We ran r2SCAN on the (211) surface of Hf4N [Pm-3m] and found that its surface energy γ is 2.19 J/m2. We ran r²SCAN+rVV10 on the (111) surface of KSrN4 [C2/m] and found that its surface energy γ is 0.41 J/m2. We ran r²SCAN+rVV10 on the (11-20) face of SrPd6Sn4 [P-6m2, no. 187] and found that its surface energy γ is 1.23 J/m2. When the (312) surface of Zr2Ge [I4/mcm] is calculated with PBEsol, the surface energy γ is 2.08 J/m2.